- cubic CdF2(110)/rhombohedral GeTe(11-20) interface, coincidence cell 2: r²SCAN+rVV10 with HSE06 band edges valence band offset of CdF2 with respect to GeTe -5.23 eV, conduction band offset of CdF2 with respect to GeTe -0.712 eV
- cubic LaN(100)/orthorhombic BaTiO3(100) interface: r²SCAN+rVV10 with HSE06 band edges valence band offset of LaN with respect to BaTiO3 1.60 eV, conduction band offset of LaN with respect to BaTiO3 -1.28 eV
- orthorhombic LaScO3(001)/orthorhombic CaZrO3(001) interface: r²SCAN+rVV10 with HSE06 band edges valence band offset of LaScO3 with respect to CaZrO3 0.350 eV, conduction band offset of LaScO3 with respect to CaZrO3 0.556 eV
- F-43m AlP(110) on P2/c Lu2WO6(100), fit 2: r²SCAN+rVV10 with HSE06 band edges valence band offset of AlP with respect to Lu2WO6 3.21 eV, conduction band offset of AlP with respect to Lu2WO6 0.735 eV
- trigonal SiO2(01-11)/cubic BaSe(100) interface: r²SCAN+rVV10 with HSE06 band edges valence band offset of SiO2 with respect to BaSe -2.73 eV, conduction band offset of SiO2 with respect to BaSe 2.47 eV
- fluorite CaF2(110)/trigonal SiO2(10-10) interface: r²SCAN+rVV10 with HSE06 band edges valence band offset of CaF2 with respect to SiO2 -1.92 eV, conduction band offset of CaF2 with respect to SiO2 -0.295 eV
- cubic MgSe2(110)/cubic SrTiO3(110) interface, coincidence cell 2: r²SCAN+rVV10 with HSE06 band edges valence band offset of MgSe2 with respect to SrTiO3 2.15 eV, conduction band offset of MgSe2 with respect to SrTiO3 1.48 eV
- P-3m1 Ge2Sb2Te5(0001) on P63mc ZnS(0001)A [4H polytype]: r²SCAN+rVV10 with HSE06 band edges valence band offset of Ge2Sb2Te5 with respect to ZnS 2.07 eV, conduction band offset of Ge2Sb2Te5 with respect to ZnS -1.04 eV
- rock-salt LiF(100)/orthorhombic LiC(101) interface: r²SCAN+rVV10 with HSE06 band edges valence band offset of LiF with respect to LiC -3.21 eV, conduction band offset of LiF with respect to LiC 4.00 eV
- P-3m1 MgBr2(0001) on R-3m NaInS2(10-11): r²SCAN+rVV10 with HSE06 band edges valence band offset of MgBr2 with respect to NaInS2 -2.08 eV, conduction band offset of MgBr2 with respect to NaInS2 0.580 eV
- cubic CaTe(100)/orthorhombic Si2N2O(110) interface: r²SCAN+rVV10 with HSE06 band edges valence band offset of CaTe with respect to Si2N2O 2.28 eV, conduction band offset of CaTe with respect to Si2N2O -2.35 eV
- trigonal SrZn2As2(10-11)/tetragonal CuGaSe2(101) interface: r²SCAN+rVV10 with HSE06 band edges valence band offset of SrZn2As2 with respect to CuGaSe2 0.958 eV, conduction band offset of SrZn2As2 with respect to CuGaSe2 0.682 eV
- rhombohedral Ba3As2O8(01-12)/tetragonal CuGaS2(101) interface: r²SCAN+rVV10 with HSE06 band edges valence band offset of Ba3As2O8 with respect to CuGaS2 -2.62 eV, conduction band offset of Ba3As2O8 with respect to CuGaS2 1.46 eV
- F-43m TiPtGe(100) on F-43m ZnTe(100), fit 2: r²SCAN+rVV10 with HSE06 band edges valence band offset of TiPtGe with respect to ZnTe 0.594 eV, conduction band offset of TiPtGe with respect to ZnTe 0.0649 eV
- orthorhombic P2O5(100)/ferroelectric orthorhombic HfO2(110) interface: r²SCAN+rVV10 with HSE06 band edges valence band offset of P2O5 with respect to HfO2 -4.74 eV, conduction band offset of P2O5 with respect to HfO2 -3.17 eV
- orthorhombic Sr2Ge(100)/rhombohedral ScBO3(10-11) interface: r²SCAN+rVV10 with HSE06 band edges valence band offset of Sr2Ge with respect to ScBO3 4.82 eV, conduction band offset of Sr2Ge with respect to ScBO3 -0.712 eV